HfO₂:(Al,P) in the polar Pca2₁ phase, on 3.12% and 3.12% of cation sites respectively (no applied stress, random alloy modelled by one Hf₃₀AlPO₆₄ SQS, single-domain, axis convention: 1 the longest axis, 3 parallel to P on the fluorite-referenced branch) was studied in PBEsol (remark: not checked against measurements; a more distorted form of the stress-free polar phase is lower), where its elastic modulus C44 equals 79 GPa, its elastic modulus C55 equals 72 GPa and its elastic modulus C66 equals 110 GPa.
polar orthorhombic (Pca21) ZrO₂ with Zn on 3.12% of the cation sites and compensating vacancies on 1.56% of the O sites (coherently strained (001) film, +2% biaxial, disorder represented by one Zr₃₁ZnO₆₃ quasirandom cell, single ferroelectric domain, 1-axis long, 3-axis parallel to the fluorite-referenced polarization) was studied in r2SCAN (remark: not checked against measurements), where its elastic modulus C44 equals 72 GPa, its elastic modulus C55 equals 51 GPa and its elastic modulus C66 equals 83 GPa.
Within r²SCAN+rVV10, Pca21-phase Hf₀.₅Zr₀.₅O₂ doped with 6.25% Gd and 3.12% Ge (cation-site basis) and containing 1.56% compensating O vacancies (O-site basis) (no applied stress, random alloy modelled by one Zr₁₅Hf₁₄Gd₂GeO₆₃ SQS, single-domain, axis convention: 1 the longest axis, 3 parallel to P on the fluorite-referenced branch) (remark: not checked against measurements) is found to have an elastic modulus C44 of 73 GPa, an elastic modulus C55 of 68 GPa and an elastic modulus C66 of 109 GPa.
Within LDA, polar orthorhombic (Pca21) HfO₂ with Lu on 6.25% of the cation sites and compensating vacancies on 1.56% of the O sites (coherently strained (111) film, 0% biaxial, disorder represented by one Hf₃₀Lu₂O₆₃ quasirandom cell, single ferroelectric domain, 1-axis long, 3-axis parallel to the fluorite-referenced polarization) (remark: not checked against measurements) is found to have an elastic modulus C44 of 90 GPa, an elastic modulus C55 of 91 GPa and an elastic modulus C66 of 129 GPa.
Within r²SCAN+rVV10, polar Pca2₁ ZrO₂ with cation-site Al and anion-site H fractions of 6.25% and 3.12% respectively (no applied stress, random alloy modelled by one Zr₃₀Al₂O₆₂H₂ SQS, single-domain, axis convention: 1 the longest axis, 3 parallel to P on the fluorite-referenced branch) (remark: not checked against measurements) is found to have an elastic modulus C44 of 86 GPa, an elastic modulus C55 of 74 GPa and an elastic modulus C66 of 113 GPa.
polar orthorhombic (Pca21) ZrO2 with V on 6.25% of the cation sites and N on 3.12% of the anion sites (stress-free, one quasi-random Zr30V2O62N2 cell, single domain, axis 1 the long one and 3 along the polarization as counted from fluorite) was studied in HSE06 (remark: not checked against measurements), where its elastic modulus C44 equals 82 GPa, its elastic modulus C55 equals 64 GPa and its elastic modulus C66 equals 105 GPa.